With DFT-PBEsol, we obtain for orthorhombic ZrSi3CGe3 (#25) (remark: without LO-TO splitting) a highest Γ-point phonon frequency of 722 cm-1. Calculations on tetragonal Zr2SiGeO8 (#119) (+2% biaxial strain parallel to (110)) with SevenNet-l3i5 (machine-learned potential) yield a V/N of 11.9 A^3/atom. With r2SCAN+D4, we obtain for enargite-type Cu3PS4 (+0.8% biaxial strain parallel to (001)) an average electronic part of the relative permittivity of 8.643 and an isotropically averaged refractive index n(λ → ∞) of 2.940. Calculations on Li2GaAlSe4 (I-42m) with MACE-MPA-0 (machine-learned potential) yield a lowest zone-center optical phonon frequency (negative if imaginary) of 74.94 cm-1. Calculations on MgAg2SbS4 (I-42m) with DFT-PBEsol yield a bulk modulus of 58 GPa. Calculations on tetragonal Na2Mg2AsSb (#99) with N12 yield a directionally averaged hole effective mass (harmonic mean) of 0.398 m0, an isotropic shear modulus μ (Hill approximation) of 20.47 GPa, a Young's modulus E in the Hill approximation of 50.80 GPa, a second-order elastic constant C11 of 75.49 GPa and a second-order elastic constant C12 of 9.24 GPa. With PET-OMAD-S (machine-learned potential), we obtain for monoclinic Pb3CdTe4 (#12) an isotropic shear modulus μ (Hill approximation) of 17.93 GPa, a Young's modulus E in the Hill approximation of 47.25 GPa, a Poisson's ratio (Hill) of 0.318, a longitudinal wave velocity of the polycrystalline aggregate of 2.867 km s⁻¹, a transverse wave speed cT in a polycrystalline solid of 1.482 km s⁻¹ and an elastic-constant Debye temperature TD of 156.2 K. Calculations on Cu3SeS (R3) with DFT-PBEsol yield a calculated band gap of 0.00 eV.